{"formula": "SnGe2Se2Te", "sg": "Cmc21", "case": "(110) surface, 5.7 Å film", "xc": "TPSS", "conduction band minimum below the vacuum level [eV]": 3.47}